First-principles data

At the HSE06 on r2SCAN geometries level, an O atom (bonded to 3 In and 1 Ga; 3.36 Å from the defect) at an O vacancy (charge +2; the missing O was bonded to 1 In, 1 Ga and 1 Zn; nearest metals In at 2.1 Å, Ga at 2.3 Å, Zn at 2.4 Å, In at 3.0 Å and In at 3.4 Å) in a-InGaZnO4 (remark: such values missed their lab check; a learned potential made the glass; the sign means little, as η is near 1) shows a quadrupole coupling C_Q of ¹⁷O of 3.71 MHz.